DFT results

non-crystalline InGaZnO$_4$ formed by cooling at 270 kelvin per picosecond, Ga atom (bonded to 4 O at 1.83 to 1.85 Å), defect-free, melt-quenched sample 1; LAK on r2SCAN geometries (remark: such values missed their lab check; a learned potential made the glass); quadrupole coupling C_Q of ⁷¹Ga -15.1 MHz